Calculated properties

| Crystal | Space group | System | Method | Remark | Calculated Eg [eV] |
|---|---|---|---|---|---|
| Na2TiNi2S4 | C2/m | (010) face, 7.0 Å film | HSE | doubtful | 0.21 |
| ZrPtSSe3 | Pm | - | MS1 | - | 0.61 |